Compound & Case & Theory & Remark & net spin magnetic moment per cell [Bohr magnetons] & Maximum spin magnetic moment on a single atom [Bohr magnetons] \\
\hline
chalcopyrite ZnSiP$_{2}$ & Ni$_\text{Zn}$ defect, 1 in 8 & r²SCAN & doubtful: the moment doesn't fit the electron count, so bands are partly filled on this k-mesh & 1.88 & 0.959 \\